Calculated properties

BaCoFeO6 (P312, No. 149), under 1.5 GPa pressure
functional: CHGNet 0.3.0 (machine-learned potential)
incompressibility: 84 GPa